Calculated properties

Compound & System & Functional & Remark & Sc dopant segregation energy from the center of the film (negative favors segregation) [eV per Sc] \\
\hline
substrate-free Hf$_{0.5}$Zr$_{0.5}$O$_2$ film with a thickness of 6 cation layers, cut parallel to the (100) plane of the polar Pca21 crystal & polar axis c, Hf and Zr in alternate planes, 1×2 cell, bare, doped with 2 Sc for Hf and 1 O vacancy per 51 Å² cell, dopants in the second cation layer at the face with the lower vacuum level before doping & LDA on r²SCAN+rVV10 geometries & the same calculation in r2SCAN+rVV10 missed its lab check; the doped film is only metastable; the doped film is only metastable with the dopants in the middle; includes a rearrangement of a face with the dopants in the middle & -0.096 \\